First-principles data

r2SCAN meta-GGA predicts that the Ni2Si–ZnS (001) interface has an interface energy of 1.47 J/m².
r2SCAN meta-GGA gives the PtSn–Cd2SeTe (001) interface an interface energy of 0.94 J/m².
r2SCAN meta-GGA gives the Mo–CdTe (001) interface an interface energy of 1.59 J/m².
r2SCAN meta-GGA gives the ZrSi2–GaP (100) interface an interface energy of 0.18 J/m².
r2SCAN meta-GGA gives the Pd2Ga–α-Ga2O3 (0001) interface an interface energy of 1.64 J/m².
r2SCAN meta-GGA predicts that the Dy–InGaP2 (001) interface has an interface energy of -3.64 J/m².
r2SCAN meta-GGA gives the NiSi–diamond (111) interface an interface energy of 3.13 J/m².
r2SCAN meta-GGA predicts that the NbGa3–diamond (100) interface has an interface energy of 4.36 J/m².
r2SCAN meta-GGA gives HfAl3 on c-BN(001) an interface energy of 2.81 J/m².
r2SCAN meta-GGA gives NiGe on Ge(110) an interface energy of 1.05 J/m².
r2SCAN meta-GGA predicts that LaGa2 on CdS(0001) has an interface energy of -1.63 J/m².
r2SCAN meta-GGA gives the W5Si3–Si (111) interface, with P segregated at the interface an interface energy of 1.11 J/m².
r2SCAN meta-GGA predicts that the Mg2La–InGaP2 (001) interface has an interface energy of -1.52 J/m².
r2SCAN meta-GGA gives the TiC–H-terminated diamond (100) interface an interface energy of 2.19 J/m².
r2SCAN meta-GGA gives Tl on AlGaSb2(110) an interface energy of 0.52 J/m².
r2SCAN meta-GGA gives the Pt2Si–O-terminated diamond (111) interface an interface energy of -3.79 J/m².
r2SCAN meta-GGA gives the Pt3Pb–GaN (000-1) interface an interface energy of 0.59 J/m².
r2SCAN meta-GGA predicts that the LaSn3–GaN (10-10) interface has an interface energy of 0.83 J/m².
r2SCAN meta-GGA predicts that the VB2–H-terminated diamond (111) interface has an interface energy of 2.33 J/m².
r2SCAN meta-GGA gives PtSn4 on InAs(001) an interface energy of 0.48 J/m².
r2SCAN meta-GGA predicts that the YIr–GaAs (100) interface has an interface energy of -0.27 J/m².
r2SCAN meta-GGA predicts that PtGa2 on ZnO(000-1) has an interface energy of 0.98 J/m².
r2SCAN meta-GGA gives the YPd3–Si (110) interface an interface energy of -0.18 J/m².
r2SCAN meta-GGA predicts that the VRh–β-Ga2O3 (-201) interface has an interface energy of 0.68 J/m².
r2SCAN meta-GGA gives the RhO2–CdS (0001) interface an interface energy of -0.11 J/m².
r2SCAN meta-GGA predicts that the NiGe–GaP (110) interface has an interface energy of 1.17 J/m².
r2SCAN meta-GGA predicts that the LaC2–ZnO (10-10) interface has an interface energy of -1.65 J/m².
r2SCAN meta-GGA predicts that the V3Si–Si (100) interface, with S segregated at the interface has an interface energy of 0.90 J/m².
r2SCAN meta-GGA predicts that the Sc5Sn3–InAlP2 (110) interface has an interface energy of -0.76 J/m².
r2SCAN meta-GGA predicts that the CaSi–ZnO (000-1) interface has an interface energy of -3.71 J/m².
r2SCAN meta-GGA gives the YPt2–GaP (110) interface an interface energy of 0.53 J/m².
r2SCAN meta-GGA predicts that TiN on CdZnTe2(001) has an interface energy of 1.30 J/m².